{"compound": "adsorbed chlorine atoms on the Al-terminated D0₂₃-ZrAl3(110) surface", "system": "supercell area of 1.47 nm²", "method": "rev-vdW-DF2", "remark": "not checked against measurements", "integral formation energy per adsorbate at 0.7 nm⁻², referred to gaseous Cl2 [eV]": -2.69, "integral formation energy per adsorbate at 2.7 nm⁻², referred to gaseous Cl2 [eV]": -2.59, "integral formation energy per adsorbate at 4.1 nm⁻², referred to gaseous Cl2 [eV]": -2.48, "integral formation energy per adsorbate at 5.4 nm⁻², referred to gaseous Cl2 [eV]": -2.41, "integral formation energy per adsorbate at 6.8 nm⁻², referred to gaseous Cl2 [eV]": -2.38, "integral formation energy per adsorbate at 8.2 nm⁻², referred to gaseous Cl2 [eV]": -2.31}